Calculated properties

SnSiF6 (space group Fm-3m) by DFT-r2SCAN → nearest neighbours (Si–F) 1.70 Å, nearest neighbours (Sn–F) 2.40 Å
TaRu5Si4 (space group P4/mmm) by DFT-r2SCAN → nearest neighbours (Ru–Si) 2.45 Å, nearest neighbours (Ta–Ru) 2.81 Å